Simulation summary

SrGe in Pnma | r2SCAN | formation energy: -0.71 eV per atom
HfRbCl₃ in No. 194 | r2SCAN | formation energy: -1.79 eV per atom
TlSe-type GaInSe₂ in No. 140 | r²SCAN+rVV10 | formation energy: -0.58 eV per atom
La₂S₃ in No. 63 | r²SCAN+rVV10 | formation energy: -2.46 eV per atom; vs experiment: La2S3 (phase not stated): formation enthalpy = -292 kcal/mol (298 K)
Ti4Mo2IrCu in P4/mmm | r2SCAN | formation energy: -0.41 eV per atom
TlIrF8 in P-1 | r2SCAN | formation energy: -1.74 eV per atom
GdO₂H₂Br in No. 11 | r²SCAN+rVV10 | formation energy: -2.20 eV per atom
Sc₄O in No. 221 | PBE | formation energy: -1.10 eV per atom
Mg2Ni6BH in Fm-3m | PBEsol | formation energy: -0.30 eV per atom
Cr₂CuS₄ in No. 58 | PBE | formation energy: -0.49 eV per atom
PtNiO₂ in No. 166 | r2SCAN | formation energy: -0.92 eV per atom
LuYCl6 in R3 | r2SCAN | formation energy: -2.60 eV per atom
Mn₂NiSbO₆ in No. 1 | r²SCAN+U | formation energy: -1.74 eV per atom
L12 Al₃Ti | PBE | formation energy: -0.37 eV per atom; vs experiment: Al3Ti (DO22, I4/mmm): formation enthalpy = -146.4 kJ/mol (298 K)
ZnMn2Se4 in I-4 | r2SCAN | formation energy: -0.63 eV per atom
LiCs₂F₃ in No. 63 | r²SCAN0 | formation energy: -2.99 eV per atom
Nb₂N₃ in No. 62 | PBE | formation energy: -0.91 eV per atom
AuCsSe₃ in No. 15 | r²SCAN+rVV10 | formation energy: -0.56 eV per atom
CaRhPdP2 in I-4m2 | r2SCAN | formation energy: -0.96 eV per atom
VTl₃O₄ in No. 44 | PBEsol | formation energy: -1.52 eV per atom
Mo(OH)₃·H₂O in No. 1 | r²SCAN+U+rVV10 | formation energy: -1.28 eV per atom
GaTlOs₂Sc₄ in No. 139 | r2SCAN | formation energy: -0.55 eV per atom
Co₈Si in No. 139 | r2SCAN | formation energy: -0.05 eV per atom
VCdO₃ in No. 62 | PBE | formation energy: -1.87 eV per atom